Calculated properties

- an intermediate of the gas-phase ligand exchange VCl4 + AlI3 → VCl3I + AlClI2, doublet, with both the old and the new bonds, off the path: ωB97X-D3(BJ) interatomic distance R(V-Cl) for the bond cleaved during the reaction 2.31 Å, V-Cl MBO (bond broken on reaction) 0.73, interatomic distance R(Al-I) for the bond cleaved during the reaction 2.54 Å, Al-I MBO (bond broken on reaction) 0.82, vanadium–iodine distance for the bond that the reaction forms 2.82 Å, V-I Mayer bond order (bond formed by the reaction) 0.63
- the reactant complex of the gas-phase protolysis VCl4 + CH3CH(CH3)OH → V(CH3CH(CH3)O)Cl3 + HCl, doublet: ωB97X-D3(BJ) interatomic distance R(V-Cl) for the bond cleaved during the reaction 2.18 Å, V-Cl MBO (bond broken on reaction) 1.06, interatomic distance R(H-O) for the bond cleaved during the reaction 0.97 Å, H-O MBO (bond broken on reaction) 0.94, vanadium–oxygen distance for the bond that the reaction forms 2.12 Å, V-O Mayer bond order (bond formed by the reaction) 0.34
- transition structure for formation of VH(O)Cl2 and SiHCl3 via gas-phase ligand exchange of VOCl3 with SiH2Cl2, on the S = 0 spin surface: ωB97X-D3(BJ) V-Cl distance (breaking bond) 2.38 Å, Mayer bond index of the breaking V···Cl bond 0.63, Si-H distance (breaking bond) 1.63 Å, Mayer bond index of the breaking Si···H bond 0.44, forming V–H bond length 1.71 Å, V–H Mayer bond order (forming bond) 0.47